First-principles data

- Dy4Ni3Ge (space group Pmm2, no. 25), (001) face: r²SCAN (remark: on the first side of (001), N next to Dy, H to Dy and Ni) activation barrier Ea for NH3(ads) dissociation calculated with the r2SCAN functional 0.63 eV, r2SCAN energy of NH3 fragments coadsorbed on neighboring sites -1.96 eV, r2SCAN transition-state energy for NH3 dissociation -0.192 eV
- manganese gallium nitride (space group Pm-3m, no. 221), (100) face: r²SCAN (remark: on the MnGa side of (100), N next to Mn, H to Ga and Mn) activation barrier Ea for NH3(ads) dissociation calculated with the r2SCAN functional 1.55 eV, r2SCAN E_act for surface dissociation of NH3 (gas-phase initial state) 0.58 eV, r2SCAN transition-state energy for NH3 dissociation 0.582 eV
- Sc2SbS (space group Pnma), (111) surface: r²SCAN (remark: on (111), next to Sc) activation barrier Ea for NH3(ads) dissociation calculated with the r2SCAN functional 0.78 eV, r2SCAN energy of NH3 fragments coadsorbed on neighboring sites -1.96 eV, r2SCAN transition-state energy for NH3 dissociation -0.515 eV
- DyMn2Si2 (space group I4/mmm, no. 139), (001) face: r²SCAN (remark: on the Dy side of (001), N next to Dy, H to Dy and Si) activation barrier Ea for NH3(ads) dissociation calculated with the r2SCAN functional 0.92 eV, r2SCAN E_act for surface dissociation of NH3 (gas-phase initial state) 0.03 eV, r2SCAN energy of NH3 fragments coadsorbed on neighboring sites -1.53 eV, r2SCAN transition-state energy for NH3 dissociation 0.031 eV